Simulation summary

Formula & Space group & Method & Volume per atom [A^3/atom] \\
\hline
ordered Mg$_{0.5}$Zn$_{0.5}$O & P-3m1 & LDA & 9.2 \\